Computed values

When the (101) surface of TiRu3Al2 in P4/mmm (11.4 Å film) is calculated with GAM, the work function is 4.06 eV.
When a (010)-oriented surface of niobium vanadium selenide Nb2VSe4 in C2/m (3.4 Å slab) is calculated with LDA (remark: not the ground state), the magnetic moment is 0.39 μB/atom.
When a (11-20)-oriented surface of titanium ruthenium aluminum nitride Ti4RuAlN2 in P-6m2 (7.3 Å slab) is calculated with r²SCAN+SOC (remark: doubtful: it includes the strain energy of another functional's geometry), the γ_surf is 2.44 J/m².
We ran LDA on VGeO4 in I41md and found that its largest local spin magnetic moment μ_spin is 0.969 Bohr magnetons.
We ran MACE-MPA-0 (machine-learned potential) on a (001)-oriented surface of zirconium tantalum oxide ZrTaO4 in P21/c (7.9 Å slab) and found that its γ_surf is 0.84 J/m².
When a slab cut parallel to the (110) plane of tin arsenide SnAs (about 12 Å thick, with silicon in place of the outermost tin) is calculated with r²SCAN (remark: doubtful), the work function is 5.03 eV.
When the barium iron bismuth oxide Ba3Fe2BiO9 in P-3m1 is calculated with HSEsol, the largest local spin magnetic moment μ_spin is 3.934 Bohr magnetons.
When Si6C in I-4m2 is calculated with r²SCAN, the cell parameter a is 3.631 Å and the lattice constant c is 35.92 Å.